Compound  System  Functional  d$_{min}$(Ba–C), q = -1 [Å]  Ba off-site displacement, q = -1 [Å]
β-silicon carbide  Ba substitutional on Si (BaSi)  DD-RSH-CAM  2.32  0.23